Simulation summary

tetragonal Co4Ni4AsP3 (I4mm), at a pressure of 10 GPa; r2SCAN; lowest optical phonon at the zone centre (negative if imaginary): 66.54 cm⁻¹
tetragonal InGa2Sb3 (I-4m2); PET-OMAD-S (machine-learned potential); lowest optical phonon at the zone centre (negative if imaginary): 41.22 cm⁻¹; mean lattice thermal conductivity at 300 K: 10.25 W/(m K); lattice thermal conductivity across the c axis at 300 K: 11.37 W/(m K); lattice thermal conductivity along the c axis at 300 K: 8.021 W/(m K); mean lattice thermal conductivity at 300 K with a single isotope of each element: 10.34 W/(m K)